Calculated properties

At the optB86b-vdW level, Ta2CSn [R-3m] shows a cell volume per atom of 15.8 Å3/atom.
According to PBEsol, CoIr3Sb4TeSe3 [R3] has a cell volume per atom of 19.8 Å3/atom.
At the PBEsol level, intermetallic Ca5Pd [P-62m] shows a cell volume per atom of 31.8 Å3/atom.
At the PBEsol level, In3Ga3Sb2P4 [Cm] shows a cell volume per atom of 25.2 Å3/atom.
At the HISS level, AgCuBi2S2Te2 [C2] shows a cell volume per atom of 29.6 Å3/atom.
According to GFN1-xTB (tight binding), W2Ti2S7Se [P3m1] (remark: doubtful: it relaxed to a cell whose proportions differ from the given one's by over 8%) has a cell volume per atom of 17.1 Å3/atom.
At the r²SCAN+D3(BJ) level, Pt2Pd2Te6SeS [Cm] shows a cell volume per atom of 23.0 Å3/atom.
At the vdW-DF2 level, Rb2Mg2H4ClF [I4/mmm] shows a cell volume per atom of 16.8 Å3/atom.